{"compound": "Zn4O3S", "space_group": "I-42m", "method": "optB88-vdW", "mean electron effective mass [m_e]": 0.15}
{"compound": "stannite-type CuInMn2Se4", "space_group": "I-42m, #121", "system": "uniaxial strain ε = +0.5% along [110]", "method": "r²SCAN+rVV10", "mean electron effective mass [m_e]": 0.23}
{"compound": "SrGaAlSe4", "space_group": "P4/nbm", "method": "r²SCAN", "mean electron effective mass [m_e]": 0.33}
{"compound": "ordered Si0.5Ge0.5", "space_group": "P-6m2, #187", "method": "GLLB-SC", "mean electron effective mass [m_e]": 0.32}
{"compound": "Sr2SiGeH12", "space_group": "R-3m", "method": "SOGGA", "mean electron effective mass [m_e]": 0.29}
{"compound": "Br6CdNi2", "space_group": "P-31m, #162", "method": "rVV10", "remark": "doubtful", "mean electron effective mass [m_e]": 1.43}
{"compound": "As2CsMg3PZn", "space_group": "Pmm2, #25", "method": "HSE06", "mean electron effective mass [m_e]": 0.30}
{"compound": "Ag2SSe3SiZn", "space_group": "Cm, #8", "method": "PBEsol", "mean electron effective mass [m_e]": 0.11}
{"compound": "Se4Sr", "space_group": "C2/c, #15", "method": "MS-PBEl", "mean electron effective mass [m_e]": 0.30}
{"compound": "K3Nb2S11", "space_group": "C2/c", "method": "PBEsol", "remark": "doubtful: the differences between the cells may be largely numerical noise or rounding", "mean electron effective mass [m_e]": 3.80}
{"compound": "minium (trilead tetraoxide)", "system": "+2% (100) biaxial strain, out-of-plane dimension fixed", "method": "PBEsol", "mean electron effective mass [m_e]": 0.39}
{"compound": "Br4CrLi2", "space_group": "C2/m, #12", "system": "biaxially strained by -0.8% in the (010) plane", "method": "HSE06", "mean electron effective mass [m_e]": 1.99}
{"compound": "CsNaBi2Ti4O12", "space_group": "Amm2", "system": "-1.5% biaxial strain in the (001) plane", "method": "PBEsol", "mean electron effective mass [m_e]": 0.52}
{"compound": "OSe3Te", "space_group": "P1, #1", "system": "uniaxial strain ε = +3% along [010]", "method": "r²SCAN", "remark": "doubtful: the cells may differ in a second way, such as a distortion that only some of them made, so their differences needn't come from the stated change", "mean electron effective mass [m_e]": 1.04}
{"compound": "AlNaS2", "space_group": "R3m, #160", "method": "LDA", "mean electron effective mass [m_e]": 0.44}
{"compound": "H4CuO2Cl2", "space_group": "Pmna", "system": "at 7.5 GPa", "method": "r²SCAN+rVV10", "remark": "doubtful", "mean electron effective mass [m_e]": 1.70}
{"compound": "ordered ZnS0.5Se0.5", "space_group": "Cm, #8", "system": "uniaxial strain ε = +0.5% along [100]", "method": "LDA", "mean electron effective mass [m_e]": 0.13}
{"compound": "C2H7N3S2", "space_group": "P-1", "method": "HSE06+D3(BJ)", "mean electron effective mass [m_e]": 1.86}
{"compound": "ordered SrZr0.5Hf0.5O3", "space_group": "Fm-3m, #225", "method": "LDA+U", "mean electron effective mass [m_e]": 0.46}
{"compound": "C4Cl4S3", "space_group": "P-1, #2", "system": "at 2 GPa", "method": "EV93", "remark": "doubtful", "mean electron effective mass [m_e]": 1.74}
{"compound": "scheelite zirconium orthogermanate", "system": "sheared by +4.5% between the [100] and [001] axes", "method": "HSE06", "remark": "doubtful", "mean electron effective mass [m_e]": 0.99}
{"compound": "LaBaO2Br", "space_group": "I4mm", "method": "PBEsol", "mean electron effective mass [m_e]": 0.48}
{"compound": "C6H4BCl3N2Se", "space_group": "C2/m", "system": "at 1.5 GPa", "method": "rVV10", "mean electron effective mass [m_e]": 2.38}
{"compound": "C4H8N2O2Se", "space_group": "P-1, #2", "system": "at 3 GPa", "method": "r²SCAN+D3(BJ)", "remark": "doubtful", "mean electron effective mass [m_e]": 3.29}
{"compound": "SrCu2GeSe4", "space_group": "I-42m", "method": "r²SCAN", "remark": "doubtful", "mean electron effective mass [m_e]": 0.45}
{"compound": "AlO8TlW2", "space_group": "P-3m1, #164", "method": "r²SCAN", "remark": "doubtful", "mean electron effective mass [m_e]": 3.19}
{"compound": "Br2Cu2I2Zn", "space_group": "P1, #1", "method": "HSE06", "mean electron effective mass [m_e]": 0.26}
{"compound": "As2S2Se", "space_group": "R-3m, #166", "method": "rev-vdW-DF2", "mean electron effective mass [m_e]": 0.16}
{"compound": "ordered In0.5Al0.5S0.25Te0.75", "space_group": "P3m1, #156", "method": "r²SCAN+D3(BJ)", "mean electron effective mass [m_e]": 0.20}
{"compound": "Na2PdF3Cl", "space_group": "Amm2", "method": "r²SCAN", "mean electron effective mass [m_e]": 1.05}
{"compound": "BIrO3", "space_group": "R-3c, #167", "method": "TM", "mean electron effective mass [m_e]": 2.18}
{"compound": "Mg4Sn3GeAs8", "space_group": "P1", "system": "+2% uniaxial strain along [001], other dimensions held", "method": "PBEsol", "mean electron effective mass [m_e]": 0.06}